First-principles data

We ran HSE06 on Cu₂ZnCdGa₂S₆ in P1, no. 1 (+2.4% equibiaxial strain in (001)) and found that its distance from cadmium to the furthest atom in its first coordination sphere is 2.632 angstrom and its strain perpendicular to the (001) plane is -1.485 %.
When Mg4ZnCdO6 in C2 (+1% uniaxial strain along [010]) is calculated with HSE06, the distance from cadmium to the furthest atom in its first coordination sphere is 2.290 angstrom and the average lateral strain is -0.243 %.